First-principles data

crystal	symmetry	method	remark	formation energy [eV per atom]	measured
rhombohedral NiGeSTe	R3m, #160	PBEsol	-	-0.13	-
hexagonal InGaTe2	P63mc, #186	r²SCAN+rVV10	doubtful: it includes the strain energy of another functional's geometry	-0.40	-
trigonal WZrSe3Te	P3m1, #156	SCAN	doubtful: it includes the strain energy of another functional's geometry	-0.75	-
tetragonal Cu2SiO4	I41/amd, #141	SevenNet-l3i5 (machine-learned potential)	-	-1.40	-
β-AgI	P63mc	PBE	-	-0.41	formation enthalpy -14.91 kcal/mol (iodargyrite, 298 K)
monoclinic In3AgSn	Cm, #8	LDA	doubtful: it includes the strain energy of another functional's geometry	0.03	-
hexagonal Li2MgPb	P63/mmc, #194	PBEsol	-	-0.25	-
AsTaF8	Cmmm	PBE+D3(BJ)	-	-2.55	-
Ge3N4	I-43d	MS2	doubtful: it includes the strain energy of another functional's geometry	-0.03	Ge3N4 (phase not stated): formation enthalpy -65.3 kJ/mol (298 K)
rhombohedral Cd2Hg6SeSTe6	R3m, #160	PBE	doubtful: it includes the strain energy of another functional's geometry	-0.20	-
tetragonal RePt2Ni	P4/mmm, #123	PBE	doubtful: it includes the strain energy of another functional's geometry	0.15	-
monoclinic NaSH (sodium hydrosulfide)	P21/m, #11	TPSS	doubtful: it includes the strain energy of another functional's geometry	-0.69	NaSH (R-3m): formation enthalpy -56.76 kcal/mol
orthorhombic LuGaSb	Imma, #74	PBE	-	-0.35	-
trigonal NbWS3Te	P3m1, #156	rev-vdW-DF2	-	-0.84	-
trigonal CrMoN2	P3m1, #156	PBE	doubtful	-0.44	-
Pb3SSe2	P-3m1	PBE	-	-0.55	-
δ-Al3Pd2	-	r2SCAN	doubtful: it includes the strain energy of another functional's geometry	-0.80	-
cubic NbTaMo2	Fm-3m, #225	PBE	doubtful: it includes the strain energy of another functional's geometry	-0.14	-
monoclinic RuMn3O8	Pm, #6	PBE	not the ground state; doubtful	-1.50	-
K2AgFeH6	P4/mmm	PBE	-	0.03	-
orthorhombic Li3Ag2F5	Immm, #71	PBEsol+D3(BJ)	doubtful: it includes the strain energy of another functional's geometry	-2.32	-
trigonal TiSiC2	P3m1, #156	PBEsol	-	-0.09	-
monoclinic Ca2MnGaF9	P21, #4	PBE+U	-	-3.50	-
rhombohedral InBP2	R3m, #160	rSCAN	doubtful: it includes the strain energy of another functional's geometry	0.07	-